First-principles data

Crystal; Symmetry; Case; Method; Remark; Result
IrPd2Pb6; I4/mcm; -; DFT (r2SCAN); -; "crystallographic density Dx 13.11 g/cm^3; crystal binding energy relative to isolated atoms 3.68 eV/atom; total DOS at the Fermi energy 0.427 per eV per atom"
Zn24Be3S26; Cm; -; DFT (r2SCAN); -; bulk modulus B0 69 GPa
orthorhombic BaCu2O4; Pnma; -; r²SCAN+rVV10; -; "Wulff-shape surface energy Σγ_hkl A_hkl/ΣA_hkl 0.64 J/m^2; surface area fraction of the dominant form on the equilibrium crystal shape 43 %; flatness of the crystal's equilibrium form 1.12; elongation of the equilibrium crystal habit 2.24; sphericity (Wulff construction) 0.76; energy of formation of a 5 nm nanocrystal -1.344 eV/atom"
Ba3FeSi2O8; C2/m; -; hybrid DFT (HSE06); -; computed band-gap energy 4.1 eV
monoclinic TiV4W8Hg2; P21/m; -; DFT (r2SCAN); -; "crystallographic density Dx 14.53 g/cm^3; ΔE vs. competing phases 12 meV per atom; crystal binding energy relative to isolated atoms 5.95 eV/atom; total DOS at the Fermi energy 0.43 per eV per atom"
monoclinic Sc4Zr2C5; C2/m; -; DFT (r2SCAN); -; bulk modulus B0 135 GPa
Zr2Ni2Cu5; C2/m; -; r²SCAN, at 300 K with vibrations; -; vibrationally corrected r²SCAN volume at room temperature 13.55 Å^3/atom
hexagonal Ba5(AsO4)3F; P63/m; carriers: electrons; HSE06 with spin-orbit coupling where it matters, at 300 K; -; HSE06 electron DOS mass 0.44 m_e
orthorhombic Cs2MgTe2; Ibam; -; DFT (r2SCAN); -; bulk modulus B0 15 GPa
tetragonal Mo3HSF23; P42mc; -; optB86b-vdW; -; computed band-gap energy 3.4 eV
monoclinic Zn2Ge2AsP3; C2; -; hybrid DFT (HSE06); -; "computed minimum direct energy gap 1.94 eV; computed Eg^SOC 1.76 eV"
rhombohedral Co2CuBeSi4; R-3m; -; DFT (r2SCAN); -; V/N 12 Å^3/atom
rhombohedral TiNbN2(10-14) surface; R-3m; -; DFT (PBEsol); -; surface energy γ 1.4 J/m^2
tetragonal Re5RuAl7; P4/nmm; -; DFT (PBEsol); -; computed band-gap energy 0.0 eV
orthorhombic disilicon dinitride oxide(100) surface; Pbcn; -; DFT (r2SCAN); perhaps lowered by a distortion; surface energy γ 2.4 J/m^2
tetragonal Co8Pt16BP3(001) surface; P4/mmm; slab: large; RPBE; -; ΔE_ads(H2O) at the RPBE level -0.04 eV
orthorhombic Be2Al5Si2As9; C2221; Ga_Si; derived from HSE06, and from the study of a defect (r²SCAN, against HSE06's band edges); -; ionized Ga impurity formation energy for EF at the top of the valence band 0.67 eV
La7PmBi7O29(IO3); P1; -; DFT (r2SCAN); -; "elastic shear modulus 39 GPa; E 105 GPa"
trigonal Cu17In9Ga9RhO36; P3m1; -; r²SCANh; -; formation enthalpy -1.4 eV/atom
monoclinic MnFeSi2; P21; -; DFT (r2SCAN); -; average energy of a set of vacancies 1.13 eV
orthorhombic Pt8Al(151) surface; Cmmm; -; DFT (r2SCAN); -; surface energy γ 1.8 J/m^2
hexagonal ZnTa15Si6N24; P-62m; -; DFT (r2SCAN); -; "crystallographic density Dx 10.78 g/cm^3; crystal binding energy relative to isolated atoms 6.94 eV/atom; total DOS at the Fermi energy 0.081 per eV per atom"
tetragonal CdZnTe2; I-42d; -; r²SCAN+rVV10; -; "crystallographic density Dx 5.77 g/cm^3; ΔE vs. competing phases 4 meV per atom; crystal binding energy relative to isolated atoms 2.53 eV/atom"
CsBe8Hf8Te8; P2/m; -; r²SCAN+rVV10; -; formation enthalpy -0.7 eV/atom